Calculated properties

We ran MACE-MPA-0 (machine-learned potential) on Y4Zr3ScP4 in C2/m and found that its formation energy from the elements is -1.08 eV atom⁻¹.
When KN3 in P4/mmm (on the lattice of RbN3) is calculated with HSE06@PBE, the calculated E_gap is 4.83 eV.
We ran r2SCANh on Ag2SiS3 in Cc (at 8 GPa) and found that its calculated minimum direct band gap is 3.030 eV.
When Zr2WIn in P4/mmm is calculated with DFT-PBEsol, the elastic constant C13 is 105.8 GPa, the elastic constant C33 is 146.7 GPa, the elastic constant C44 is 61.67 GPa, the directionally averaged bare plasma frequency is 4.042 eV, the bare in-plane plasma frequency ωp,ab is 4.368 eV and the ħω_p,c is 3.295 eV.
When Nb2MoRu4Ag in P4/mmm is calculated with BEEF-vdW, the density of states within about 0.2 eV of the Fermi energy is 0.852 states/eV per atom.
When HfTi2N2 in Immm is calculated with DFT-PBEsol, the volume per atom is 12.1 A^3/atom.
When Al3PAsSb in Cm is calculated with SevenNet-0 (machine-learned potential), the Voigt–Reuss–Hill shear modulus is 27.44 GPa, the modulus of elasticity (Hill average) is 72.14 GPa, the νH is 0.315, the Vickers hardness (empirical model) is 4.143 GPa, the vL (polycrystal) is 5.376 km/s and the aggregate shear-wave velocity VS is 2.796 km/s.
We ran DFT (LDA) on fluorite-type strontium dichloride (-1.5% biaxial strain in the (001) plane) and found that its strain energy per atom is 3.457 meV per atom and its direction-averaged in-plane stress σip (positive for tension) is -1.436 GPa.
When Hf2N2Se in Immm is calculated with DFT-PBEsol, the static dielectric constant κ is 26.2.
We ran hybrid DFT (HSE06) on Ge4RuP4 in P1 (-1.5% biaxial strain in the (001) plane) and found that its volume per atom is 17.6 A^3/atom.
We ran DFT-PBEsol on Ni2SnGe3 in Pn-3m and found that its volume per atom is 16.4 A^3/atom.
We ran r2SCAN+D3(BJ)-ATM on LiVS3 in Cm and found that its electron band mass is 1.55 m0.
When RbSnAs in P3m1 is calculated with DFT-PBEsol, the directionally averaged hole effective mass (harmonic mean) is 0.280 m0, the Voigt–Reuss–Hill shear modulus is 15.05 GPa, the modulus of elasticity (Hill average) is 38.10 GPa, the elastic constant C11 is 56.71 GPa and the elastic constant C12 is 15.94 GPa.
We ran DFT (r2SCAN) on orthorhombic barium silicide (-1% uniaxial strain along [010]) and found that its strain energy per atom is 0.500 meV per atom and its uniaxial normal stress (compression negative) is -0.537 GPa.
We ran PET-OMat-S (machine-learned potential) on ordered Cd0.2Zn0.8Te in P3m1 (+1% biaxial strain in the (0001) plane) and found that its volume per atom is 31.3 A^3/atom.
We ran PET-MAD-S 1.6 (machine-learned potential) on ordered Zr0.5Hf0.5Ir3 in P4/mmm and found that its Voigt–Reuss–Hill shear modulus is 173.2 GPa, its modulus of elasticity (Hill average) is 420.5 GPa, its elastic constant C11 is 501.6 GPa, its elastic constant C12 is 75.82 GPa, its elastic constant C13 is 158.9 GPa and its elastic constant C33 is 415.0 GPa.